Ag in the Σ5 (001) twist grain boundary of BCC Mo, Γ = 1/0.99 atoms/nm²
functional: r2SCAN meta-GGA
remark: not checked against measurements
surface binding energy of the solute relative to a substitutional site in bulk Mo, negative for binding, at the most stable site on either fracture surface: -2.56 eV